Computed values

When Na6PdP2 [R-3m] is calculated with r²SCAN shifted to the HSE06 gap, the real part of the refractive index at 589 nm with the electric field perpendicular to c is 3.02 and the refractive index nc at 589 nm is 4.40.